First-principles data

compound  space group  system  method  remark  result
Ca-doped monoclinic ZrO2 (P21/c) with Ca on 9.38% of cation sites and charge-compensating vacancies on 4.69% of O sites  -  stress-free, one quasi-random Zr29Ca3O61 cell  DFT-HSE06  not checked against measurements  calculated band gap (counting any defect levels) 5.24 eV
Ru(cyclo[C(CHCH3)CHCHCHCH]) adsorbed on Al-terminated RuAl(100)  -  -  rev-vdW-DF2  this method missed its lab check  formation energy (against Ru(s), CH4(g) and H2(g)) 6.59 eV
an isolated pair of neutral O and Ga atoms  -  lowest electronic state found, classical scattering by the repulsive part of the potential, by centre-of-mass energy  scalar-relativistic Hartree-Fock  not checked against measurements  momentum-transfer cross section (at 100 eV) 2.39 Å²; momentum-transfer cross section (at 300 eV) 1.34 Å²; momentum-transfer cross section (at 1000 eV) 0.636 Å²; momentum-transfer cross section (at 3000 eV) 0.288 Å²
layer of F adatoms on the (111) surface of Mo  -  1.2 nm² cell  r2SCAN+rVV10//rev-vdW-DF2  the surface itself rearranges; at best metastable in rev-vdW-DF2; may be far too high, as forms that rebuild the surface were set aside  mean formation energy per adsorbate (21.6 per nm², against F2(g)) -3.61 eV
Cu (111), bare  -  reaction MoO2Cl2 → MoO2Cl* + Cl* at a full inhibitor layer of butanethiol (bound by BuSH → C4H9S* + ½ H2; 6.1 per nm²), less one molecule per cell,, 1.48 nm² cell  optB88-vdW//r2SCAN+rVV10  not checked against measurements; the inhibitors move aside, over an unknown barrier  reaction energy (from the separated reactants to the adsorbed products) -0.86 eV
amorphous InGaZnO4 with a low mass density of 5.24 g cm⁻³  -  In atom (neighbours O at 2.07, 2.11, 2.15, 2.16 and 2.21 Å; nearest metal Ga at 2.98 Å; 7.3 Å from the defect) at an O vacancy holding two H (charge +1; as one H on metal and a hydroxyl; the missing O was bonded to 1 In, 1 Ga and 1 Zn; nearest metals Ga at 1.7 Å, Zn at 2.0 Å, Zn at 2.9 Å, In at 3.0 Å and In at 3.6 Å)  HSE06 on r2SCAN geometries  a learned potential made the glass  net s spin on the atom (in its PAW sphere) 0.003 electrons; net p spin on the atom (in its PAW sphere) 0.000 electrons; net d spin on the atom (in its PAW sphere) 0.000 electrons
amorphous InGaZnO_x (In/Ga/Zn molar ratio 2/1/2)  -  In atom (with a share of the trapped electrons; neighbours O at 2.18, 2.21, 2.21, 2.34 and 2.36 Å; nearest metal In at 2.90 Å; 2.64 Å from the defect) at interstitial H (charge -1; as a hydroxyl; nearest metals In at 2.6 Å, In at 2.6 Å, Zn at 2.7 Å, Zn at 2.8 Å and Zn at 3.0 Å)  HSE06 ΔSCF on r2SCAN geometries  not checked against measurements; a learned potential made the glass; it may ionize in a larger cell; metals trap two of the electrons, and in HSE06 such forms are almost never as stable as charge +1; includes a lasting rearrangement of the glass; without the cell's charged background, about 0.2 eV higher per unit of positive charge  core-level In 3d binding-energy shift (relative to its element's mean in the defect-free film) -0.55 eV
SiC  P63mc, #186  shear displacement of 1/3[2-1-10] across the (0001) slip plane, 4H polytype, in the shuffle set, under 3% tensile strain along the plane's normal, counting the work against that constant stress  DFT-r2SCAN  not checked against measurements  unstable stacking fault energy (relaxed only along the normal) 4065 mJ/m²; fraction of the slip at the energy's maximum (relaxed only along the normal) 0.5; greatest restoring stress (relaxed only along the normal) 42.31 GPa
the aqueous cleavage of the Si-Si bond of Si(SiH3)2(OH)-SiH3 (a cluster model of silicon) by HF  -  2 further explicit waters, etchant at 1 mol/L, associative path  ωB97M-V/SMD//B3LYP-D4  this method missed its lab check  gas-phase electronic part of the Gibbs energy barrier at 25 °C 72.1 kJ/mol; continuum solvation part of the Gibbs energy barrier at 25 °C -21.4 kJ/mol; zero-point part of the Gibbs energy barrier at 25 °C 4.1 kJ/mol; thermal enthalpy part of the Gibbs energy barrier at 25 °C -2.2 kJ/mol; entropic (-TΔS) part of the Gibbs energy barrier at 25 °C 53.4 kJ/mol
Si  Fd-3m  interstitial C at the perfect 60° dislocation, Burgers vector 1/2⟨110⟩, line along ⟨110⟩, glide plane (111), core structure: glide set, with a 5/7 ring and its core atoms paired along the line, one defect per 15.4 Å of line  DFT-r2SCAN  -  distance from C to its nearest atom (in the bulk, charge 0) 1.73 Å; Löwdin charge of C (in the bulk, charge 0) -1.02 e; relaxation volume (in the bulk, charge 0) 7.9 Å³
amorphous InGaZnO_x (In/Ga/Zn molar ratio 1/4/1)  -  O atom (bonded to 2 In and 2 Ga at 1.89 to 2.25 Å), defect-free, quenched sample 2  r2SCAN with semicore states  such values missed their lab check; a learned potential made the glass  quadrupole coupling C_Q of ¹⁷O 1.69 MHz
polar orthorhombic (Pca21) Hf0.25Zr0.75O2 with Ge on 6.25% of the cation sites  -  stress-free, one quasi-random Zr23Hf7Ge2O64 cell, uniform polarization reversal with the polar and spacer layers swapping roles  DFT (LDA)  not checked against measurements  energy of the reversed state relative to the start, with the dopants left in place 0.6 meV per formula unit; spontaneous polarization (half the charge switched along c) 47.8 μC/cm²
dissociative electron ionisation of an isolated OsCl molecule into Os⁺, neutral Cl and 2 outgoing electrons  -  -  r2SCAN-D4//ωB97X-D3(BJ)  not checked against measurements; includes a large, rough spin-orbit shift  thermochemical threshold energy at 0 K 12.19 eV
otherwise clean Ge(001)-2×1  -  reaction C(CH3)3* → H* + CH2C(CH3)2(g) (β-hydride elimination; the group's β H atom goes to a surface Ge atom that is two bonds from its site) at the two atoms of one dimer (Ge-C(CH3)3 and Ge-H), 2.56 nm² cell  HSE06-D3(BJ)//r2SCAN+rVV10  not checked against measurements  reaction energy (to the separated products) 2.01 eV; reaction energy (to the adsorbed products, before desorption) 0.93 eV; desorption energy of the gaseous product 1.07 eV
dissociative ionization of gas-phase ScCl3 by electron impact to give ScCl2⁺ + Cl + 2e⁻  -  -  CCSD(T)//ωB97X-D3(BJ)  not checked against measurements  thermochemical threshold energy at 0 K 12.38 eV
amorphous InGaZnO_x (In/Ga/Zn molar ratio 1/2/1)  -  Zn atom (bonded to 4 O at 1.89 to 2.10 Å), defect-free, quenched sample 2  r2SCAN with semicore states  such values missed their lab check; a learned potential made the glass  quadrupole coupling C_Q of ⁶⁷Zn 22.9 MHz
beta-Si3N4  P63/m  Si on N's site next to a vacancy of N, charge -3, spin 1/2, on the N site with 3 Si at a mean 1.74 Å and the N site with 3 Si at a mean 1.74 Å, about C1 symmetry, nucleus: Si with 2 N at 1.79 to 1.83 Å and 2 Si at 2.18 to 2.34 Å, 2.34 Å from the atom with the most spin  DD-PBE0 on HSE06 geometries  the isotropic part lacks core polarization  isotropic ²⁹Si hyperfine coupling a -86.9 MHz; axial ²⁹Si hyperfine coupling b (A∥ = a + 2b) -12.9 MHz
bare Mo(110) versus amorphous Si3N4 with 4.3 NH2 and 4.3 NH per nm²  -  initial uptake of MoCl5 after the inhibitor aniline (100 Pa; a layer with a one-molecule gap in each cell wherever it stays), precursor at 10 Pa  transition-state theory on r2SCAN+rVV10 (no better than guessing on published processes)  this method missed its lab check on sticking probabilities; first steps on ideal surfaces, not a film's selectivity; one patch of a glass that a learned potential made; the slab has a lower form; this approach missed its lab check on selectivity; uptake on Mo(110) may be too high; uptake on Si3N4 may be too high  log10 of the uptake rate on Mo(110) over that on Si3N4 (250 °C) 0.0; log10 of the uptake rate on Mo(110) over that on Si3N4 (400 °C) 0.1; log10 of the uptake rate on Mo(110) over that on Si3N4 (550 °C) 0.5
gaseous CH3CH2OCO  -  -  ωB97M-V//ωB97X-D3(BJ)  not checked against measurements  adiabatic electron affinity 1.36 eV
methylated a-SiO2 representing SiOCH, with surface densities of 2.8 nm⁻² for Si-CH3 and 1.4 nm⁻² for OH  -  trimethoxy(phenyl)silane adsorbed, 1.45 nm² cell, gas at 10 Pa  transition-state theory on rev-vdW-DF2//r2SCAN+rVV10  not checked against measurements; one patch of a glass that a learned potential made; the slab may have a lower form  log10 of the equilibrium fractional coverage by the intact molecule, ignoring reactions (250 °C) -6.5
the gas-phase reaction SbCl2(SMe) → SbCl2 + SMe  -  -  a collision-limit estimate on ωB97M(2)//PBE0-D3(BJ)  not checked against measurements  log10 of an upper bound on the high-pressure rate constant in s⁻¹ (200 °C) -8.8; log10 of an upper bound on the high-pressure rate constant in s⁻¹ (300 °C) -4.1; log10 of an upper bound on the high-pressure rate constant in s⁻¹ (400 °C) -0.7
exchange reaction Ga(CH3)3(g) + TiCl4(g) → Ga(CH3)2Cl(g) + Ti(CH3)Cl3(g)  -  -  transition-state theory with Eckart tunneling on ωB97M-V//ωB97X-D3(BJ)  not checked against measurements; a lower saddle may exist  log10 of the rate constant in cm³ molecule⁻¹ s⁻¹ (100 °C, high-pressure limit) -17.6; log10 of the rate constant in cm³ molecule⁻¹ s⁻¹ (200 °C, high-pressure limit) -17.2; log10 of the rate constant in cm³ molecule⁻¹ s⁻¹ (300 °C, high-pressure limit) -16.8; log10 of the rate constant in cm³ molecule⁻¹ s⁻¹ (400 °C, high-pressure limit) -16.6
transition state in the aqueous cleavage of the Si-Si bond of Si(SiH3)2(OH)-SiH3 (a cluster model of silicon) by acid hydrolysis with H3O⁺  -  3 further explicit waters, etchant at 1 mol/L, direct path with no adduct; at this point: Si-O forms, Si-Si breaks and 3 H transfers  B3LYP-D4/C-PCM  -  Si-Si distance (bond to the leaving group) 3.625 Å; magnitude of the imaginary frequency 43 cm-1; Si-O distance (forming bond) 1.691 Å; angle between the forming bond and the bond to the leaving group 166 degrees
dissociation of an isolated WF2Cl4 molecule into WFCl4 and F⁻ upon capture of a free electron  -  -  r2SCAN-D4//ωB97X-D3(BJ)  not checked against measurements  thermochemical threshold energy at 0 K 1.02 eV